DFT results

| crystal | space group | system | method | remark | result |
|---|---|---|---|---|---|
| SnHf4Se8Te2 | No. 156 | - | HSE06 | - | density of states within about 0.4 eV of the Fermi level 0.076 states/eV per atom |
| Al6N3As2Sb | No. 8 | - | r²SCAN | - | density of states within about 0.4 eV of the Fermi level 0.115 states/eV per atom |
| InSb4Se7 | No. 164 | - | r2SCAN+rVV10 | - | density of states within about 0.4 eV of the Fermi level 0.240 states/eV per atom |
| RuScSr2O6 | No. 123 | ordered, space group P4/mmm, 33% unlike pairs | optPBE-vdW | - | density of states within about 0.4 eV of the Fermi level 0.585 states/eV per atom |
| Ni7Pt5 | No. 21 | - | EV93 | - | density of states within about 0.4 eV of the Fermi level 1.318 states/eV per atom; spin polarisation near the Fermi level -58.41 %; largest spin moment on one atom 0.827 μB |
| Ti3Ru4Pt2Al3 | P-3m1 | - | TM | doubtful: the average over energy may be far from the value at the Fermi level itself, and can even change the other way | density of states within about 0.4 eV of the Fermi level 0.444 states/eV per atom |
| Pt3NbSe6Te2 | No. 156 | - | SCAN+rVV10 | - | density of states within about 0.4 eV of the Fermi level 0.315 states/eV per atom |
| VGaNi3Se8 | No. 160 | at the lattice parameters of Mn3GaVSe8 | PBEsol | - | density of states within about 0.4 eV of the Fermi level 0.536 states/eV per atom |